Q: What does PBEsol give for SiSe2O6 (#14)?
A: The transverse speed of sound in a polycrystal is 2.913 km/s and the elastic Debye temperature is 408.3 K.

Q: What does MACE-MPA-0 (machine-learned potential) give for RbKLiBi (#11)?
A: The transverse speed of sound in a polycrystal is 1.353 km/s and the elastic Debye temperature is 132.3 K.

Q: What does HSE06 give for Au2ZnSiSe2S2 (#5) (remark: doubtful: it relaxed to a cell whose proportions differ from the given one's by over 8%)?
A: The transverse speed of sound in a polycrystal is 1.631 km/s and the elastic Debye temperature is 189.6 K.

Task: estimate the PBEsol result for K2MgZrS4 (P2/m).
Answer: transverse speed of sound in a polycrystal 3.175 km/s and elastic Debye temperature 371.8 K

Q: What does PBEsol give for SrTlClBr2 (#11)?
A: The transverse speed of sound in a polycrystal is 1.176 km/s and the elastic Debye temperature is 121.8 K.

Q: What does WC give for Mg4ZnO5 (Immm)?
A: The transverse speed of sound in a polycrystal is 5.147 km/s and the elastic Debye temperature is 797.0 K.

Task: estimate the HSE06 result for Al3As2Sb (#119).
Answer: transverse speed of sound in a polycrystal 3.189 km/s and elastic Debye temperature 361.1 K

Q: What does PET-OMat-S (machine-learned potential) give for TaV3WRu (#44)?
A: The transverse speed of sound in a polycrystal is 2.658 km/s and the elastic Debye temperature is 362.1 K.

Q: What does PBEsol give for MoRu2IrAl2 (#107)?
A: The transverse speed of sound in a polycrystal is 3.484 km/s and the elastic Debye temperature is 484.1 K.

Q: What does PBEsol give for MgCdHgSe3 (#44)?
A: The transverse speed of sound in a polycrystal is 1.603 km/s and the elastic Debye temperature is 177.8 K.

Task: estimate the PBEsol result for K4Pd2TeSe3 (Cm).
Answer: transverse speed of sound in a polycrystal 1.754 km/s and elastic Debye temperature 192.5 K

Task: estimate the PBEsol result for CdGeO3 (R-3c).
Answer: transverse speed of sound in a polycrystal 3.546 km/s and elastic Debye temperature 539.9 K
In experiments on CdGeO3 (garnet), the transverse speed of sound is 2.95 km/s (polycrystal, sample density 6.50 g/cm3).

Q: What does PET-OMat-S (machine-learned potential) give for BeCu2GeTeSe3 (#1)?
A: The transverse speed of sound in a polycrystal is 2.345 km/s and the elastic Debye temperature is 277.5 K.

Q: What does PBEsol give for Al2AsSb (P3m1)?
A: The transverse speed of sound in a polycrystal is 2.836 km/s and the elastic Debye temperature is 317.7 K.

Task: estimate the PET-OMAD-S (machine-learned potential) result for Sc3AlIr4 (#229).
Answer: transverse speed of sound in a polycrystal 2.592 km/s and elastic Debye temperature 346.2 K

Q: What does PBEsol give for VMo (#65)?
A: The transverse speed of sound in a polycrystal is 3.105 km/s and the elastic Debye temperature is 429.7 K.

Task: estimate the PBEsol result for MnFe2CuN (#123).
Answer: transverse speed of sound in a polycrystal 3.243 km/s and elastic Debye temperature 500.3 K

Q: What does MACE-MPA-0 (machine-learned potential) give for Mg4Cu4AsP3 (I4mm)?
A: The transverse speed of sound in a polycrystal is 2.922 km/s and the elastic Debye temperature is 389.9 K.

Q: What does LDA give for Sn3TeSeI2 (#8)?
A: The transverse speed of sound in a polycrystal is 1.446 km/s and the elastic Debye temperature is 148.9 K.

Q: What does PET-MAD-S 1.6 (machine-learned potential) give for ordered K0.75Rb0.25MgBi (#107)?
A: The transverse speed of sound in a polycrystal is 1.748 km/s and the elastic Debye temperature is 177.7 K.

Task: estimate the PBEsol result for ordered Cs0.5K0.5GeF3 (#6).
Answer: transverse speed of sound in a polycrystal 1.295 km/s and elastic Debye temperature 158.6 K

Q: What does CAM-B3LYP give for ordered Mg0.25Cd0.25Zn0.5Se0.25S0.75 (#8)?
A: The transverse speed of sound in a polycrystal is 2.633 km/s and the elastic Debye temperature is 309.5 K.

Task: estimate the PBEsol result for Al4GeO8 (C2/m).
Answer: transverse speed of sound in a polycrystal 5.009 km/s and elastic Debye temperature 771.0 K

Q: What does PBEsol0 give for MgCd4ZnO6 (#6)?
A: The transverse speed of sound in a polycrystal is 2.020 km/s and the elastic Debye temperature is 262.4 K.

Task: estimate the PBEsol result for Y3CoNi2 (#123).
Answer: transverse speed of sound in a polycrystal 2.419 km/s and elastic Debye temperature 306.0 K

Task: estimate the PBEsol result for Y2NBr3 (#12).
Answer: transverse speed of sound in a polycrystal 1.600 km/s and elastic Debye temperature 178.0 K

Q: What does HISS give for B3P2N (P3m1)?
A: The transverse speed of sound in a polycrystal is 7.271 km/s and the elastic Debye temperature is 1127 K.

Q: What does HSE03 give for MgMnCo2 (#123) (remark: doubtful: it relaxed to a cell whose proportions differ from the given one's by over 8%)?
A: The transverse speed of sound in a polycrystal is 2.997 km/s and the elastic Debye temperature is 396.5 K.

Q: What does MACE-MPA-0+D3(BJ) (machine-learned potential) give for BiSb3Si2O10 (#1)?
A: The transverse speed of sound in a polycrystal is 2.657 km/s and the elastic Debye temperature is 366.1 K.

Q: What does SevenNet-l3i5+D3(BJ) (machine-learned potential) give for Cs3RbAuI2Cl (#6)?
A: The transverse speed of sound in a polycrystal is 0.960 km/s and the elastic Debye temperature is 88.29 K.

Q: What does LDA give for LuCN2F (#63)?
A: The transverse speed of sound in a polycrystal is 2.959 km/s and the elastic Debye temperature is 446.6 K.

Q: What does PBE0+SOC give for Cs4Ba3SrBi4 (I-42m)?
A: The transverse speed of sound in a polycrystal is 1.048 km/s and the elastic Debye temperature is 91.87 K.